Task: estimate the HSE result for cubic La3Co2Ga3O12 in Ia-3d.
Answer: calculated energy gap 3.95 eV

Task: estimate the r²SCAN result for the (0001) surface of NaGa3N3H in P3m1 (remark: may be polar).
Answer: γ_surf 0.97 J/m²